Simulation summary

ordered Hf0.5Ti0.5Ag [P2_1/m], periodic 2/2 multilayer by r2SCAN → avg. distance from Ti to its 12 NNs 2.961 Å, avg. distance from Hf to its 12 NNs 2.978 Å